Computed values

1. AlZn₂SbTe₂ [Cc]: DFT-HSE06 calculated direct gap Eg^dir 2.27 eV, calculated E_gap with SO coupling 2.01 eV
2. beryllium molybdate (BeMoO₄) [P3₁21]: DFT-r2SCAN calculated direct gap Eg^dir 4.55 eV
3. ScKO₂(101̄1) surface [R3̄m]: DFT-r2SCAN E_vac − E_VBM 3.0 eV
4. Al₃NbO₁₂P₂ [P2/c]: DFT-r2SCAN volumetric mass density 2.85 g/cc, energy relative to competing phases 50 meV atom⁻¹, energy of cohesion 6.11 eV/atom
5. NbTi₂B₄ [Imm2]: DFT-r2SCAN average volume per atom 10 Å³/atom
6. TlCaB5O10 [P21/c]: DFT-HSE06 calculated direct gap Eg^dir 4.00 eV
7. Ba₅PS₃ [P2/m]: r2SCAN+rVV10 average volume per atom 38 Å³/atom
8. Mo₆Ti₉N₁₄(101̄2) surface [P6₃/mcm]: DFT-r2SCAN electron work function 3.7 eV
9. SnZn₂₆Te₂₇(010) surface [Cm]: r2SCAN+rVV10 γ_surf 0.4 J/m²
10. TiPbAg₃LiO₆ [C2]: DFT-r2SCAN modulus of elasticity in shear 28 GPa, Young's modulus 76 GPa
11. Ti2NbCl3 [C2/m]: r2SCAN+D4 max. atomic moment 0.60 Bohr magnetons, spontaneous magnetization 0.00 T, absolute spin polarisation at the Fermi level 0.00 %, FM stabilisation energy against the most favourable competing order -15 meV per magnetic atom
12. HfB₂O₅ [Pbcn]: DFT-HSE06 calculated electronic band gap 6.9 eV
13. Mg₂CuLiTe₂I₂ [P4̄2₁m], antisite lithium on the magnesium sublattice: the study of a defect (r2SCAN, against HSE06's band edges, with one trapped carrier's self-interaction removed) energy of formation of the defect with the Fermi energy at the gap centre, in the growth limit that favours it -0.08 eV
14. BiNb₅TaTe [Pmm2], hydrogen at an interstitial site: DFT-r2SCAN (remark: in a cell of 8 atoms) H binding energy (one added atom) 0.04 eV, volume change on inserting one H atom 3.6 Å³
15. NbAsO₄ [P2₁/c]: r2SCAN+D3 net magnetic moment μ 0.0 μB per atom
16. AlZn₁₁Pt₄ [C2/m]: DFT-r2SCAN modulus of elasticity in shear 62 GPa, Young's modulus 164 GPa
17. Ta₇Ba₈O₂₄ [P3̄m1]: DFT-r2SCAN bulk modulus B0 147 GPa
18. Mo₂SrO₇ [P1̄]: DFT-r2SCAN net magnetic moment μ 0.0 μB per atom
19. Sc₅Zn₆N₉ [P3̄m1]: DFT-r2SCAN average volume per atom 11 Å³/atom
20. InO₂H₂F [Pmn2₁]: HSE06+D3 calculated electronic band gap 4.9 eV
21. Mg₃YCa₃LiSeS₇ [R3m]: DD-r2SCANH with spin-orbit coupling calculated electronic band gap 4.0 eV
22. SiAs₂Te₄(120) surface [P4₂/m]: r2SCAN+rVV10 γ_surf 0.3 J/m²
23. Os₄Sm₃Ge₁₃ [Pm3̄n]: DFT-r2SCAN formation energy -0.3 eV/atom
24. K2ZrO2(O2) [P-1]: DFT-HSE06 calculated electronic band gap 5.3 eV